| crystal | case | theory | remark | result |
|---|---|---|---|---|
| amorphous InGaZnO4 (cooled at 270 K/ps) | O atom (bonded to 1 In, 1 Ga and 1 Zn; 3.79 Å from the defect) at interstitial H (charge +1; as a hydroxyl; nearest metals Zn at 2.5 Å, In at 2.8 Å, In at 2.8 Å, Ga at 3.0 Å and In at 3.1 Å) | r²SCAN | such values missed their lab check; a learned potential made the glass | ¹⁷O quadrupole coupling constant (C_Q) 4.42 MHz; EFG asymmetry parameter η 0.03 |
| amorphous 1:1:2 indium-gallium-zinc oxide | O atom (bonded to 2 In and 2 Zn; 2.90 Å from the defect) at an O vacancy (charge 0; the missing O was bonded to 1 In, 1 Ga and 2 Zn; nearest metals Zn at 1.6 Å, Zn at 1.7 Å, In at 2.1 Å, Ga at 2.9 Å and Ga at 3.7 Å) | LAK on r2SCAN geometries | such values missed their lab check; a learned potential made the glass; includes a lasting rearrangement of the glass | ¹⁷O quadrupole coupling constant (C_Q) 2.39 MHz |
| amorphous 5:1:3 indium-gallium-zinc oxide | O atom (neighbours Zn at 1.97 Å (which has 4 O), In at 2.13 Å (5 O), In at 2.22 Å (4 O), In at 2.35 Å (6 O); 2.66 Å from the defect) at an O vacancy (charge 0; the missing O was bonded to 3 In and 1 Ga; nearest metals In at 2.0 Å, In at 2.1 Å, In at 2.3 Å, Ga at 2.6 Å and In at 3.5 Å) | r²SCAN | such values missed their lab check; a learned potential made the glass; it may ionize in a larger cell | ¹⁷O quadrupole coupling constant (C_Q) 3.49 MHz; EFG asymmetry parameter η 0.49 |
| amorphous In-Ga-Zn oxide (In:Ga:Zn = 4:1:1) | O atom (of a hydroxyl; neighbours In at 2.06 Å (which has 5 O), In at 2.12 Å (6 O); H at 0.974 Å; 0.97 Å from the defect) at interstitial H (charge -1; as a hydroxyl; nearest metals Zn at 2.2 Å, In at 2.4 Å, In at 2.6 Å, Ga at 2.7 Å and Zn at 3.2 Å) | r²SCAN | such values missed their lab check; a learned potential made the glass; the structure isn't a minimum in HSE06; metals trap two of the electrons, and in HSE06 such forms are almost never as stable as charge +1; includes a lasting rearrangement of the glass | ¹⁷O quadrupole coupling constant (C_Q) 6.75 MHz; EFG asymmetry parameter η 0.68 |
| amorphous 2:1:1 indium-gallium-zinc oxide | O atom (bonded to 1 In, 1 Ga and 1 Zn; 2.74 Å from the defect) (the higher in coupling of 2 such) at an O vacancy (charge +2; the missing O was bonded to 1 In and 2 Ga; nearest metals In at 2.0 Å, Ga at 2.6 Å, Ga at 2.7 Å, Zn at 3.1 Å and Zn at 3.3 Å) | r²SCAN | such values missed their lab check; a learned potential made the glass | ¹⁷O quadrupole coupling constant (C_Q) 5.49 MHz; EFG asymmetry parameter η 0.31 |
| amorphous In-Ga-Zn oxide (In:Ga:Zn = 2:2:1) | O atom (bonded to 3 In and 1 Zn at 1.99 to 2.25 Å), defect-free, quenched sample 5 | r²SCAN | such values missed their lab check; a learned potential made the glass | ¹⁷O quadrupole coupling constant (C_Q) 2.60 MHz; EFG asymmetry parameter η 0.87 |
| amorphous In-Ga-Zn oxide (In:Ga:Zn = 10:1:1) | O atom (bonded to 4 In; 2.82 Å from the defect) at interstitial H (charge +1; as a hydroxyl; nearest metals Zn at 2.4 Å, In at 2.6 Å, Ga at 2.6 Å, In at 2.7 Å and In at 2.8 Å) | LAK on r2SCAN geometries | such values missed their lab check; a learned potential made the glass | ¹⁷O quadrupole coupling constant (C_Q) 1.89 MHz |
| amorphous In-Ga-Zn oxide (In:Ga:Zn = 1:2:1) | O atom (bonded to 2 In and 1 Ga; 3.16 Å from the defect) at an O vacancy (charge 0; the missing O was bonded to 2 Ga and 1 Zn; nearest metals Zn at 1.6 Å, Ga at 1.6 Å, Ga at 1.6 Å, Ga at 3.1 Å and Ga at 3.3 Å) | HSE06 on r2SCAN geometries | such values missed their lab check; a learned potential made the glass; the sign means little, as η is near 1 | ¹⁷O quadrupole coupling constant (C_Q) 4.36 MHz |
| non-crystalline In-Zn oxide of metal composition In:Zn = 5:1 | O atom (bonded to 3 In and 1 Zn at 2.08 to 2.26 Å), pristine, quenched model 2 | LAK on r2SCAN geometries | such values missed their lab check; a learned potential made the glass; the sign means little, as η is near 1 | ¹⁷O quadrupole coupling constant (C_Q) 1.98 MHz |
| amorphous 2:1:2 indium-gallium-zinc oxide | O atom (bonded to 2 In and 2 Zn; 2.97 Å from the defect) at an O vacancy (charge 0; the missing O was bonded to 1 In, 1 Ga and 1 Zn; nearest metals Ga at 1.5 Å, Zn at 1.6 Å, In at 2.2 Å, Zn at 3.3 Å and Zn at 3.4 Å) | HSE06 on r2SCAN geometries | such values missed their lab check; a learned potential made the glass | ¹⁷O quadrupole coupling constant (C_Q) 2.99 MHz |
| amorphous 3:1:1 indium-gallium-zinc oxide | O atom (bonded to 2 In and 1 Ga; 2.81 Å from the defect) at an O vacancy (charge 0; the missing O was bonded to 3 In and 1 Ga; nearest metals In at 1.7 Å, Ga at 1.7 Å, In at 2.6 Å, In at 2.8 Å and In at 3.5 Å) | HSE06 on r2SCAN geometries | such values missed their lab check; a learned potential made the glass; the sign means little, as η is near 1 | ¹⁷O quadrupole coupling constant (C_Q) 4.87 MHz |
| amorphous In-Ga oxide (In:Ga = 3:1) | O atom (bonded to 4 In; 3.26 Å from the defect) at interstitial H (charge -1; as a hydroxyl; nearest metals Ga at 2.5 Å, In at 2.6 Å, In at 2.9 Å, Ga at 3.0 Å and In at 3.1 Å) | HSE06 on r2SCAN geometries | such values missed their lab check; a learned potential made the glass; metals trap two of the electrons, and in HSE06 such forms are almost never as stable as charge +1 | ¹⁷O quadrupole coupling constant (C_Q) -3.43 MHz |
| amorphous In2O3 | O atom (bonded to 3 In; 3.52 Å from the defect) at an O vacancy (charge 0; the missing O was bonded to 4 In; nearest metals In at 1.6 Å, In at 1.8 Å, In at 2.4 Å, In at 2.5 Å and In at 3.7 Å) | LAK on r2SCAN geometries | such values missed their lab check; a learned potential made the glass | ¹⁷O quadrupole coupling constant (C_Q) 3.95 MHz |
| non-crystalline In-Zn oxide of metal composition In:Zn = 1:3 | O atom (bonded to 1 In and 3 Zn; 1.77 Å from the defect) at interstitial H (charge -1; as a hydroxyl; nearest metals Zn at 2.2 Å, Zn at 2.3 Å, In at 2.5 Å, In at 2.6 Å and In at 2.6 Å) | LAK on r2SCAN geometries | such values missed their lab check; a learned potential made the glass; it may ionize in a larger cell; metals trap two of the electrons, and in HSE06 such forms are almost never as stable as charge +1; includes a lasting rearrangement of the glass | ¹⁷O quadrupole coupling constant (C_Q) -2.51 MHz |
| amorphous 1:4:1 indium-gallium-zinc oxide | O atom (bonded to 2 Ga and 1 Zn; 3.14 Å from the defect) at an O vacancy holding two H (charge +2; as one H on metal and a hydroxyl; the missing O was bonded to 1 In and 2 Ga; nearest metals Ga at 1.6 Å, Ga at 2.0 Å, In at 2.6 Å, Ga at 3.2 Å and Ga at 3.3 Å) | LAK on r2SCAN geometries | such values missed their lab check; a learned potential made the glass | ¹⁷O quadrupole coupling constant (C_Q) 4.12 MHz |
| amorphous 3:1:2 indium-gallium-zinc oxide | O atom (bonded to 1 In, 1 Ga and 1 Zn; 2.91 Å from the defect) at interstitial H (charge +1; as a hydroxyl; nearest metals Ga at 2.4 Å, In at 2.6 Å, In at 2.6 Å, Zn at 2.7 Å and In at 2.8 Å) | LAK on r2SCAN geometries | such values missed their lab check; a learned potential made the glass | ¹⁷O quadrupole coupling constant (C_Q) -3.00 MHz |